We ran PBE on Fe$_{5}$Co$_{2}$Pt$_{3}$ [P4/mmm] and found that its net magnetization is 1.9 μB per atom.
We ran PBEsol on sc As (remark: doubtful) and found that its DOS within ~0.2 eV of E$_{F}$ is 0.422 states/eV per atom.
We ran BLYP+U on NiHgF$_{3}$ [Pm$\bar{3}$m] (spins antiparallel between neighbouring (110) planes) and found that its theoretical VBM–CBM gap is 0.0 eV.
When ordered BiSbSe$_{1.5}$Te$_{1.5}$ [R3m] (+2% isotropic strain within the (0001) plane) is calculated with PBE+D3(BJ), the lattice parameter along the a axis is 4.290 Å, the c is 57.00 Å, the volumetric mass density is 7.025 g/cm^3, the mean nearest-neighbour distance is 3.000 Å, the d$_{min}$(Bi–first shell) is 2.904 Å and the longest Bi–X distance (X = first-shell neighbor) is 3.073 Å.
We ran r2SCAN on Ru$_{2}$Al$_{3}$ [I4/mmm] and found that its V/N is 14 Å³/atom.
We ran PBE on Si4Ge3Sn [Cm] (+2.4% uniaxial strain along [010], other dimensions held) and found that its ΔE vs. the undeformed cell is 5.616 meV per atom and its longitudinal stress in uniaxial tension (+) or compression (−) is 3.177 GPa.
When ZrPt2NiSi4 [Pm] (-1.2% uniaxial strain along [001]) is calculated with PET-OMat-S (machine-learned potential), the V/N is 16 Å³/atom.
We ran LDA on ordered Ge$_{0.125}$Si$_{0.875}$ [Amm2] and found that its harmonic mean of the directional hole effective masses is 0.210 m_0.